Computed values

We ran r2SCAN+rVV10 on La2SbTe3 [P4/nmm] and found that its shear modulus is 30 GPa and its Young's modulus is 76.8 GPa.
When Ca2Sb2O7 [Imma] is calculated with r²SCAN, the shear modulus is 96 GPa and the Young's modulus is 240 GPa.
We ran r²SCAN on CaIn [I4/mmm] and found that its shear modulus is 24 GPa and its Young's modulus is 60 GPa.
We ran r²SCAN on Na2BO2(OH) [Pnma, No. 62] and found that its shear modulus is 15 GPa and its Young's modulus is 42 GPa.
When Tc2FeSi [Fm-3m, No. 225] is calculated with r²SCAN, the shear modulus is 126 GPa and the Young's modulus is 326 GPa.
When Hg2SnSiAs4 [I-4] is calculated with r2SCAN+rVV10, the shear modulus is 29 GPa and the Young's modulus is 75 GPa.
When Hf4TiN5 [R-3m, No. 166] is calculated with r²SCAN, the shear modulus is 170 GPa and the Young's modulus is 424 GPa.
When LaTh2Si6 [P6/mmm] is calculated with r²SCAN, the shear modulus is 49 GPa and the Young's modulus is 126 GPa.
We ran r²SCAN on Y12Ni6Pb [Im-3, No. 204] and found that its shear modulus is 29 GPa and its Young's modulus is 74 GPa.
When InAlO2 [R-3m, No. 166] is calculated with r2SCAN+rVV10, the shear modulus is 103 GPa and the Young's modulus is 258 GPa.
We ran GGA-PBEsol on Ti4NbCo5 [P4/mmm] and found that its shear modulus is 69 GPa and its Young's modulus is 185 GPa.
When Ti5Ni3 [R-3m, No. 166] is calculated with r2SCAN+rVV10, the shear modulus is 40 GPa and the Young's modulus is 112 GPa.
We ran r²SCAN on Fe4Ir [R-3m] and found that its shear modulus is 86 GPa and its Young's modulus is 226 GPa.
We ran r²SCAN on Eu3Pd3ZnAs4 [Pmmm, No. 47] and found that its shear modulus is 37 GPa and its Young's modulus is 96 GPa.
When α-arsenic telluride is calculated with r2SCAN+D4, the shear modulus is 17 GPa and the Young's modulus is 41 GPa.
When Cd5TeSe4 [I-4, No. 82] is calculated with r²SCAN, the shear modulus is 15 GPa and the Young's modulus is 41 GPa.
We ran r²SCAN on MnNi3Ga [C2/c, No. 15] and found that its shear modulus is 61 GPa and its Young's modulus is 164 GPa.
When NaAlPH [P3m1, No. 156] is calculated with r²SCAN, the shear modulus is 28 GPa and the Young's modulus is 68 GPa.
We ran r2SCAN+rVV10 on Sc2TeSe2 [Immm, No. 71] and found that its shear modulus is 32 GPa and its Young's modulus is 79 GPa.
We ran GGA-PBEsol on Sc6Ni2Si [Immm, No. 71] and found that its shear modulus is 36 GPa and its Young's modulus is 96 GPa.
We ran r2SCAN+U on PtVO4 [I4_1md, No. 109] and found that its shear modulus is 107 GPa and its Young's modulus is 283 GPa.
When Sr2P2Se6 [P2_1/c, No. 14] is calculated with r²SCAN, the shear modulus is 15 GPa and the Young's modulus is 38 GPa.
We ran r2SCAN+rVV10 on Y4MgS7 [Cm, No. 8] and found that its shear modulus is 40 GPa and its Young's modulus is 103 GPa.
When V3W2 [P4_2/mnm, No. 136] is calculated with r²SCAN, the shear modulus is 94 GPa and the Young's modulus is 251 GPa.
When ScBC [Cmcm, No. 63] is calculated with r²SCAN, the shear modulus is 105 GPa and the Young's modulus is 257 GPa.
When SmVSb3 [Pbcm, No. 57] is calculated with r²SCAN, the shear modulus is 43 GPa and the Young's modulus is 107 GPa.
We ran r²SCAN on GdMn2 [R-3m, No. 166] and found that its shear modulus is 36 GPa and its Young's modulus is 87 GPa.
When La2FeGa10 [I4/mmm, No. 139] is calculated with r²SCAN, the shear modulus is 34 GPa and the Young's modulus is 90 GPa.
We ran r²SCAN on Cs2Ba2O3 [P2_1/c, No. 14] and found that its shear modulus is 8 GPa and its Young's modulus is 23 GPa.
When Sr4Cu2O7 [P2_1/c, No. 14] is calculated with r2SCAN+U, the shear modulus is 59 GPa and the Young's modulus is 150 GPa.
When Mg15Si [P-6m2, No. 187] is calculated with r²SCAN, the shear modulus is 18 GPa and the Young's modulus is 48 GPa.
We ran r2SCAN+U on TiV3O9 [P2_1, No. 4] and found that its shear modulus is 55 GPa and its Young's modulus is 133 GPa.